| crystal | space group | theory | result |
|---|---|---|---|
| Cs2AgF5 | P4/mmm | r²SCAN | crystal density 4.28 g/cm^3; energy relative to competing phases 7 meV/atom; E_coh 3.26 eV per atom |
| GdScB4 | P6/mmm | r²SCAN | crystal density 6.06 g/cm^3; E_coh 6.17 eV per atom; DOS(EF) 0.31 per eV per atom |
| Ca2Fe2RuO8 | C2 | r²SCAN | crystal density 4.36 g/cm^3; E_coh 5.27 eV per atom |
| LiMgTiRuO6 | R3 | r²SCAN | crystal density 4.56 g/cm^3; energy relative to competing phases 44 meV/atom; E_coh 5.45 eV per atom |
| (C2H6O)2(Cl2) | C2/m | r2SCAN+D4 | crystal density 1.34 g/cm^3; energy relative to competing phases 268 meV/atom |
| FeSbO3 | Pcca | r²SCAN | crystal density 5.42 g/cm^3; energy relative to competing phases 43 meV/atom; E_coh 4.65 eV per atom |
| Nb5MoN3 | Cm | r²SCAN | crystal density 8.39 g/cm^3; energy relative to competing phases 70 meV/atom; E_coh 6.73 eV per atom; DOS(EF) 0.49 per eV per atom |
| RbCoBr3 | P63/mmc | r2SCAN+rVV10 | crystal density 4.54 g/cm^3; energy relative to competing phases 20 meV/atom; E_coh 3.23 eV per atom |
| Rb3TaS4 | I-43m | r²SCAN | crystal density 3.57 g/cm^3; energy relative to competing phases 53 meV/atom; E_coh 4.21 eV per atom |
| Ba4AuPbBi | I212121 | PBE | crystal density 6.47 g/cm^3; energy relative to competing phases 54 meV/atom; E_coh 3.00 eV per atom; DOS(EF) 0.21 per eV per atom |
| Be(HF2)2 | I-42d | PBE | crystal density 1.38 g/cm^3; energy relative to competing phases -14 meV/atom; E_coh 4.12 eV per atom |
| TiFeBe4 | F-43m | r²SCAN | crystal density 4.13 g/cm^3; energy relative to competing phases -57 meV/atom; E_coh 4.39 eV per atom; DOS(EF) 0.05 per eV per atom |
| Sr3PtCd5 | C2 | r²SCAN | crystal density 6.86 g/cm^3; E_coh 2.28 eV per atom; DOS(EF) 0.59 per eV per atom |
| La4AsP2 | I-42d | r²SCAN | crystal density 6.12 g/cm^3; E_coh 5.16 eV per atom; DOS(EF) 1.09 per eV per atom |
| Cs2MnCl5 | P4/mmm | r2SCAN+U | crystal density 3.05 g/cm^3; energy relative to competing phases -6 meV/atom |
| CrSeCl | Pmmn | r2SCAN+rVV10 | crystal density 4.31 g/cm^3; energy relative to competing phases 21 meV/atom; E_coh 3.75 eV per atom |